First-principles data

Formula	Theory	Remark	Activation barrier from the adsorbed reactant [eV]
SiClF2_ads → SiClF_ads + F_ads on silicon-terminated TaSi2(10-12)	optB88-vdW//rev-vdW-DF2	the same calculation in rev-vdW-DF2 missed its lab check; the top lies below the separated reactants or products	0.26